formula  symmetry  functional  result
CuCr2O7·2H2O  P21/c  r²SCAN+rVV10  Cu magnetic moment 0.71 μB
Ga1 Pd2 Y1  P63/mmc  DFT-r2SCAN  density of electronic states at εF 0.53 per eV per atom